Computed values

We ran PBEsol on L12 Fe₃Ni and found that its lattice constant a is 3.480 Å, its density is 8.917 g/cm³, its mean distance to the nearest neighbour is 2.460 Å and its shortest distance between two atoms is 2.460 Å.
When a 2D form of rhombohedral Sb₂SnTe₄ (R3̄m, no. 166) (1L) is calculated with HSEsol, the calculated band gap is 0.79 eV.
We ran PBEsol on a film, in (001) orientation, of iridium (thickness ≈ 10 Å, Pt substituted for the outermost Ir) and found that its mean distance to the nearest neighbour is 2.699 Å, its height between the outermost atoms is 7.621 Å and its distance from a replaced site to the nearest atom of the rest of the film is 2.709 Å.
When triclinic Br₂Cd₃Cl₄ (P1̄, no. 2) is calculated with PBEsol+D3(BJ) (remark: doubtful: it includes the strain energy of another functional's geometry), the formation energy is -1.15 eV per atom.
We ran r²SCAN on a neutral Cr vacancy in Mo3CrN4 (P-3m1) (32-atom cell) and found that its density of states within about 0.4 eV of the Fermi level is 0.321 states/eV per atom, its spin polarisation near the Fermi level is -8.09 %, its net spin moment of the cell is 8.629 μB and its largest spin moment on one atom is 2.294 μB.
When the Ga_Si defect (site 1 of 4) in monoclinic Pt₃Si₄Ti (Pm, no. 6) (on 1 of 16 sublattice sites) is calculated with r²SCAN, the substitution energy is -0.09 eV.
We ran LDA on the (0 0 1) face of C49 titanium disilicide (film 9.0 angstroms in thickness) and found that its work function is 4.72 eV. When TiSi2 (Fddd) is measured, the work function is 3.95 eV.
When the (0001) face of hexagonal Sn₂W (P6₂22, no. 180) (film 15.0 angstroms in thickness) is calculated with r²SCAN, the work function is 4.15 eV.
We ran MACE-MPA-0 (machine-learned potential) on cubic Pb₄S₃Te (Pm3̄m, no. 221) and found that its bulk modulus is 45 GPa.
When orthorhombic SSeTe₄Zn₆ (C222, no. 21) is calculated with GLLB-SC, the hole mass (harmonic mean over directions) is 0.230 m_e.
We ran PBE on the (0 1 0) face of orthorhombic AsMoP (Cmc2₁, no. 36) (film 11.6 angstroms in thickness) and found that its density of states within about 0.2 eV of the Fermi level is 0.348 states/eV per atom.
When InTe (P63/mmc) is calculated with LDA (remark: doubtful), the mean Fermi velocity is 7.043 10⁵ m/s.